GGA-PBEsol run on (100) orthorhombic ordered Rb0.5Li0.5Cl surface (space group Cmcm), 10.2 Å film finished: IP = 6.29 eV
rVV10 run on (11-20) rhombohedral Cd3Hg2SeTe4 surface (space group R3m), 9.1 Å film finished: IP = 5.24 eV
rSCAN run on Mg2Pb3S3Se2 (space group R-3m), (11-20) surface, 6.0 Å film finished: IP = 4.77 eV
vdW-DF-cx run on (001) monoclinic In2HfCl2Br4 surface (space group C2/m), 11.9 Å film finished: IP = 6.56 eV
GGA-PBEsol run on TiGeO4, (100)-oriented film, about 9 Å thick (on the ordered crystal's own axes), with Hf for the outermost Ti finished: IP = 6.34 eV
HSE06 run on (11-20) rhombohedral ordered MgSe0.5Te0.5 surface (space group R-3m), 10.0 Å film finished: IP = 5.13 eV
HSE06 run on (100) tetragonal CuCd2InS4 surface (space group I-42m), 14.1 Å film finished: IP = 5.63 eV
r²SCAN run on Rb2CuCl2Br2 (space group Cmce), (001) surface, 10.7 Å film finished: IP = 6.34 eV
GGA-PBEsol run on Mg2Ga2S2Se3, sheet finished: IP = 4.88 eV
GGA-PBEsol run on Mg2CdHgSe4 (space group Cm), (010) surface, 10.7 Å film finished: IP = 5.86 eV
vdW-DF3-opt1 run on Ba2PtAs2 (space group C2/m), (010) surface, 4.3 Å film finished: IP = 2.81 eV
HSE06 run on (100) tetragonal RbK2OsO4 surface (space group I-4m2), 6.3 Å film finished: IP = 3.97 eV
HSE06+D3 run on monoclinic RhSeI (space group P21/m), freestanding sheet, 1 layer finished: IP = 5.80 eV
rVV10 run on (001) cubic PbPo surface (space group Fm-3m), 13.1 Å film finished: IP = 4.64 eV
GGA-PBEsol run on RbO3 (space group P21/c), (001) surface, 7.4 Å film finished: IP = 4.15 eV
MVS run on (110) tetragonal B2CS surface (space group I-42d), 7.3 Å film finished: IP = 5.31 eV
LDA run on CdHgZn3Se5 (space group Imm2), (100) surface, 4.1 Å film finished: IP = 5.54 eV
r²SCAN run on PbGeI4 (space group C2/m), sheet, 4 layers finished: IP = 6.21 eV
r2SCAN+D3(BJ) run on monoclinic PtS2Cl2 (space group C2/m), freestanding sheet, 3 layers finished: IP = 7.10 eV
r2SCAN+D3(BJ) run on AuInTe2, neutral vacant Au site (VAu) in a sheet, 32-atom cell finished: IP = 5.49 eV
rev-vdW-DF2+SOC run on 2H-VSe2, freestanding sheet, 1 layer finished: IP = 5.75 eV
GGA-PBEsol run on (100) monoclinic TlCuBiCl6 surface (space group C2), 3.5 Å film finished: IP = 6.22 eV
GGA-PBEsol run on (11-20) trigonal CsCaInBr6 surface (space group P312), 3.6 Å film finished: IP = 6.38 eV
GGA-PBEsol run on BaSrSeTe (space group R3m), (11-20) surface, 4.6 Å film finished: IP = 4.50 eV